Within WC, triclinic NaLi$_3$PtO$_4$ [P1] (remark: doubtful: it includes the strain energy of another functional's geometry) is found to have an E$_f$ of -1.3 eV/atom.

Within hybrid DFT (HSE06), PbSn4ZnSe6 [P2/m] (remark: doubtful: it includes the strain energy of another functional's geometry) is found to have an E$_f$ of -0.4 eV/atom.

trigonal Mg$_2$PbS$_3$ [P$\bar{3}$m1] was studied in SCAN (remark: doubtful: it includes the strain energy of another functional's geometry), where its E$_f$ equals -1.3 eV/atom.

Within MS-PBEl, orthorhombic InB$_6$N$_4$Sb$_3$ [Imm2] (remark: doubtful: it includes the strain energy of another functional's geometry) is found to have an E$_f$ of 0.7 eV/atom.

Within DFT (LDA), rhombohedral AuInSe$_2$ [R$\bar{3}$m] is found to have an E$_f$ of -0.2 eV/atom.

Within DFT-PBEsol, Li3BrI2 [Imm2] is found to have an E$_f$ of -1.5 eV/atom.

Within DFT-PBEsol, tetragonal InAu$_2$Sb [P4/mmm] is found to have an E$_f$ of -0.1 eV/atom.

tetragonal Li$_5$PO [P4/mmm] was studied in MS2, where its E$_f$ equals -1.1 eV/atom.

Within DFT-PBEsol, Pb2CrReO6 [Fm-3m] (remark: doubtful) is found to have an E$_f$ of -1.5 eV/atom.

Within rVV10, trigonal W$_2$ZrS$_5$Te [P3m1] is found to have an E$_f$ of -0.9 eV/atom.

monoclinic Mo$_4$Pd$_4$AgAu$_3$ [C2] was studied in DFT (r2SCAN) (remark: doubtful: it includes the strain energy of another functional's geometry), where its E$_f$ equals 0.1 eV/atom.

Within DFT (r2SCAN), Cs2Rb2Hg2PAs [Pm] is found to have an E$_f$ of -0.3 eV/atom.

Within DFT (r2SCAN), rhombohedral LiCoC$_2$O$_6$ [R$\bar{3}$] is found to have an E$_f$ of -1.6 eV/atom.

rhombohedral AuAlS$_2$ [R3m] was studied in RPA@r²SCAN, where its E$_f$ equals -0.8 eV/atom.

Within DFT (r2SCAN), tetragonal Ag$_8$Pb [I4/mmm] is found to have an E$_f$ of 0.0 eV/atom.

Ir4NiCu [P3m1] was studied in DFT (r2SCAN), where its E$_f$ equals 0.1 eV/atom.

tetragonal Rb$_2$GeBr$_4$ [I4/mmm] was studied in hybrid DFT (HSE06), where its E$_f$ equals -1.4 eV/atom.

tetragonal TiV$_2$Ge$_2$ [P4/mbm] was studied in PET-MAD-S 1.6 (machine-learned potential), where its E$_f$ equals -0.4 eV/atom.

Within rMS-RPBEl, trigonal Sr$_2$ZnO$_3$ [P$\bar{3}$m1] is found to have an E$_f$ of -2.0 eV/atom.

monoclinic AgGa$_2$S$_3$Cl [Cm] was studied in DFT (LDA) (remark: doubtful: it includes the strain energy of another functional's geometry), where its E$_f$ equals -0.7 eV/atom.

monoclinic Co$_3$Pt$_3$Cu [Cm] was studied in DFT (r2SCAN), where its E$_f$ equals -0.1 eV/atom.

rhombohedral Ga$_7$PAs$_6$ [R3m] was studied in MACE-MPA-0 (machine-learned potential), where its E$_f$ equals -0.4 eV/atom.

NiAg7 [I4/mmm] was studied in DFT-PBEsol, where its E$_f$ equals 0.1 eV/atom.

Within DFT-PBEsol, tetragonal Zr$_4$RhFe [I422] is found to have an E$_f$ of -0.4 eV/atom.

orthorhombic C$_3$Te$_2$ [Cmce] was studied in HSE06+D3(BJ) (remark: doubtful: it includes the strain energy of another functional's geometry), where its E$_f$ equals 1.2 eV/atom.

monoclinic Al$_3$AsSeS$_2$ [Cm] was studied in optB88-vdW, where its E$_f$ equals -0.5 eV/atom.

Within SOGGA, MgZnAl4Se8 [R3m] (remark: doubtful: it includes the strain energy of another functional's geometry) is found to have an E$_f$ of -0.8 eV/atom.

monoclinic SbInO$_3$ [Cm] was studied in DFT-PBEsol (remark: doubtful: it relaxed to a cell whose proportions differ from the given one's by over 8%), where its E$_f$ equals -1.5 eV/atom.

Within DFT (LDA), TiMoPtSi3 [Amm2] (remark: doubtful: it includes the strain energy of another functional's geometry) is found to have an E$_f$ of -0.5 eV/atom.

Within r²SCAN+rVV10, trigonal Ga$_2$B$_4$As$_3$Sb$_3$ [P3m1] is found to have an E$_f$ of 0.1 eV/atom.

NaNi2Ga [P63/mmc] was studied in SevenNet-l3i5 (machine-learned potential), where its E$_f$ equals -0.1 eV/atom.

orthorhombic TiCo$_3$Pd$_5$ [Imm2] was studied in DFT (r2SCAN), where its E$_f$ equals -0.2 eV/atom.